thermal ALD of CoAl on Al/Co-terminated CoAl(110) from Co(iPr-amd)2, then AlH(CH3)2, doses: 10 Pa for 2 s then 100 Pa for 10 s, with 5 s purges, iPr-amd: N,N'-diisopropylacetamidinate
functional: a mean-field microkinetic model on optB88-vdW//rev-vdW-DF2 (worse than guessing on published processes)
remark: this model missed its lab check; the precursor already loosens a ligand as it lands; the model has no sink for the precursor's carbon, so any that stays limits growth; no growth of CoAl, with solid C favoured; that may be false, as this functional puts deposition too far uphill; the co-reactant alone keeps depositing its own metal; not yet steady
net Al growth per cycle (200 °C): 0.40 atoms/nm²
net Co growth per cycle (200 °C): 0.00 atoms/nm²